r²SCAN predicts that a GaVO₂(0001) slab (R3̄m, rhombohedral) (outermost layer a half layer of Ga, subsurface O) has a work function Φ of 4.27 eV. r²SCAN gives a B2 ScMg(110) slab (outermost layer ScMg, subsurface ScMg) a work function Φ of 3.86 eV. r²SCAN predicts that a La₂RhAu(001) slab (Amm2, orthorhombic) (outermost layer Rh, subsurface La) has a work function Φ of 3.21 eV. r²SCAN gives the (10-11) surface of SrLaZn2Si2 (P-3m1) (ending in half a plane of La over Zn) a work function Φ of 2.96 eV.